Simulation summary

We ran r²SCAN on monoclinic CdSeSn2Te2 (space group C2) and found that its average distance from the Cd site to its 6 nearest neighbors is 3.035 Å.

We ran r²SCAN on triclinic AsIn3S4Zn (space group P1) and found that its enthalpy of formation is -0.7 eV per atom.

When trigonal AlLiO2 (space group P3m1) is calculated with B1WC, the computed lowest direct bandgap is 7.304 eV.

When rhombohedral ordered Cd0.8Hg0.2S0.2Se0.8 (space group R3m) ((0001) in-plane biaxial strain of +1.6%, no out-of-plane cell relaxation) is calculated with GGA-PBEsol, the wavenumber of the lowest-lying optical phonon at the Brillouin zone centre (negative if imaginary) is 21.45 cm^-1.

We ran MACE-MPA-0+D3(BJ) (machine-learned potential) on CsAuSe2O8 (space group P-1) and found that its wavenumber of the lowest-lying optical phonon at the Brillouin zone centre (negative if imaginary) is 36.77 cm^-1.

When A15 AuTa3 (space group Pm-3n) (under uniaxial strain of +1% in the [001] direction, other dimensions fixed) is calculated with EAM (force field), the strain energy per atom is 1.687 meV per atom and the tension-positive uniaxial stress is 2.832 GPa.

When monoclinic Ge2I6Sr (space group C2/m) is calculated with rVV10, the enthalpy of formation is -1.2 eV per atom.

We ran optB86b-vdW on rhombohedral Br6NiPt (space group R-3) (remark: not the ground state) and found that its magnetic moment is 0.3 Bohr magnetons per atom.

We ran PET-OMat-S (machine-learned potential) on orthorhombic C3Si2Zr (space group Imm2) (remark: without LO-TO splitting) and found that its highest-frequency Γ mode without LO–TO splitting is 774 cm^-1.

We ran mBEEF on tetragonal ordered Hf1.5Zr0.5Rh (space group P4mm) and found that its volume is 18 A^3/atom.

When monoclinic HfPtS4 (space group C2/m) is calculated with HSE06+D3(BJ), the computed band gap Eg is 1.0 eV.

We ran mTASK on monoclinic ordered Cd0.25Zn0.75S0.75Te0.25 (space group Cm) (remark: doubtful) and found that its direction-averaged hole mass mh (harmonic mean) is 0.481 m_e.

When rock-salt CsF (space group Fm-3m) ((001) in-plane biaxial strain of +2.25%, no out-of-plane cell relaxation) is calculated with HSE06@PBE, the computed band gap Eg is 7.2 eV. Measurements on unstrained CsF (rocksalt, Fm-3m) find a band gap of 9.9 eV.

We ran GFN1-xTB (tight binding) on rhombohedral C4Ge3Ti (space group R3m) and found that its volume is 12 A^3/atom.

We ran B3PW91 on hexagonal Br2FY (space group P63/mmc) and found that its computed band gap Eg is 5.5 eV.

When tetragonal CeIN (space group P4/nmm) is calculated with HSE06+D3(BJ), the average electron effective mass is 2.42 m_e.